First-principles data

Q: What does r2SCAN+D3(BJ) give for a sheet of ScBiSe2Te (remark: without LO-TO splitting)?
A: The top zone-centre optical mode is 258 cm⁻¹.

Q: What does rev-vdW-DF2 give for InGa2P3 (space group I-4m2) (-3.6% uniaxial deformation along [100], cell otherwise fixed)?
A: The conduction-band effective mass is 0.08 m0.

Q: What does MACE-MPA-0 (machine-learned potential) give for Zn2InAl3O8 (space group Cm) (uniaxial strain ε = +1% along [100])?
A: The strain energy per atom is 0.814 meV/atom and the uniaxial tensile stress (negative in compression) is 2.421 GPa.

Q: What does WC give for Sb4P3I3 (space group Pm)?
A: The volume is 29.3 A^3/atom.

Task: estimate the GGA-PBEsol result for a 2D sheet of MoSSe (in-plane strain: -1%, biaxial) (remark: doubtful).
Answer: ionization energy 5.40 eV

Q: What does GGA-PBEsol give for Cu2Ni3SbO8 (space group R-3m)?
A: The mass density is 6.365 g/cm3, the mean nearest-neighbor separation is 1.960 Å, the length of lattice vector a is 5.821 Å, the c lattice constant is 14.75 Å and the mean distance between the copper site and the 4 closest atoms is 1.976 Å.

In the lab, Sb2Se3 (Pnma) shows a smallest direct gap of 1.17 eV (orthorhombic, 298 K).
Q: What does HSE06@PBE give for orthorhombic diantimony triselenide?
A: The calculated Eg^dir is 1.416 eV.

Q: What does GGA-PBEsol give for Na8IrPtO8 (space group P4/m) (uniaxial strain ε = +2.4% along [110])?
A: The strain energy per atom is 1.594 meV/atom and the uniaxial tensile stress (negative in compression) is 1.599 GPa.

Task: estimate the GGA-PBE result for NbWO4 (space group Cmmm) (under biaxial strain of +1.6% in the (001) plane, other dimensions fixed) (remark: doubtful).
Answer: strain energy per atom 10.89 meV/atom

Q: What does GGA-PBEsol give for Be5Fe2Al4 (space group C2/m) (-1.2% biaxial strain in the (001) plane)?
A: The mean density of states in a window of roughly ±0.4 eV centred on EF is 0.376 states/eV per atom.

Task: estimate the MACE-MPA-0 (machine-learned potential) result for germanium antimonide (space group F-43m).
Answer: energy relative to the rock-salt phase 121.0 meV/atom

Q: What does SevenNet-0 (machine-learned potential) give for Mg5Cu2O7 (space group I4/mmm)?
A: The bulk modulus is 155 GPa.